compound, symmetry, system, method, remark, result
vacant O site in amorphous In–Ga–Zn oxide (In:Ga:Zn = 2:1:3), -, mean over 4 sites with 2 In + 1 Zn around the O site, HSE, "a learned potential made the glass; not checked against measurements; the RPA puts such levels lower in energy; leaves out sites that trap nothing; some of its traps are shallow in r2SCAN, and may ionise in a larger cell", "(+2/0) transition level below the conduction band -0.01 eV; energy separation E_C − E_T for the +2/0 transition, each charge state having made any downhill hop -0.19 eV; thermodynamic +2/0 transition level measured down from the CBM, both charges on a single site -0.01 eV"
gas-phase reaction MoH6 → MoH5 + H, -, -, PBE0-D3(BJ), -, "reactant Mo-H distance to the leaving group 1.681 Å; total Wiberg-Mayer bond index to the leaving ligand 0.91; relaxed force constant of the bond that breaks 220 N/m; Σq_Bader over the atoms of the leaving ligand, reactant state -0.32 e; D_e (frozen fragment geometries) 277 kJ/mol"
amorphous TiO2 with 4.1 OH per nm², -, "tetrakis(dimethylamido)titanium adsorbed on a full inhibitor layer of bis(dimethylamino)dimethylsilane (bound by SiMe2(NMe2)2 + H* → SiC4H12N* + C2H7N; 2.0 per nm²), 1.46 nm² cell", HSE06-D3(BJ)//r2SCAN+rVV10, not checked against measurements; one patch of a glass that a learned potential made, "adsorption energy for molecular (undissociated) adsorption, negative if favourable -0.99 eV"
formation of the CO⁺ fragment ion via e⁻ + Pt(CO) → Pt + CO⁺ + 2e⁻ in the gas phase, -, -, r2SCAN-D4//ωB97X-D3(BJ), "not checked against measurements; includes a large, rough spin-orbit shift; a ground state's spin is unsure", reaction threshold energy from thermochemistry at 0 K 17.17 eV
hydroxylated cubic bixbyite In2O3(111) (initial bridging OH density 3.4 nm⁻²) at an adsorbed HF coverage of 4.5 nm⁻², -, "removal of one surface atom as H2O(g), 1.78 nm² cell", HSE06//r2SCAN+rVV10, "not checked against measurements; a rebuilt layer, which a real surface needn't reach; an upper bound", "lowest-energy removal cost among the sites examined, any ligands taken off the surface 0.95 eV"
titanium disilicide (TiSi2), "Fddd, #70", "V_Ti–Br complex, Br next to 4 Ti and 10 Si, one Si atom moved from its own site to a site of Ti, including the vacancy's formation, Br taken from Br2 gas, removed Ti referred to the pure element", PBEsol on rescaled r2SCAN geometries, not checked against measurements, heat of solution without zero-point correction 5.08 eV; solution energy with zero-point vibrational energy (ZPVE) evaluated at the r2SCAN level 5.10 eV
ordered Hf0.5Zr0.5O2, "Cmmm, #65", tantalum substitutional on hafnium, r²SCAN, the spin is unsure, "N_unpaired (q = +1) 0.0; N_unpaired (q = 0) 1; N_unpaired (q = -2) 1; N_unpaired (q = -3) 0.0; local magnetic moment on the Ta atom in charge state 0, within its PAW sphere 0.68 μ_B; local magnetic moment on the Ta atom in charge state -2, within its PAW sphere 0.58 μ_B"
gas-phase reaction MgBr → Mg + Br, -, -, a collision-limit estimate on r2SCAN-D4//PBE0-D3(BJ), not checked against measurements, "log10(k∞,max/s⁻¹) at 200 °C -17.8; log10(k∞,max/s⁻¹) at 300 °C -12.3; log10(k∞,max/s⁻¹) at 400 °C -8.4"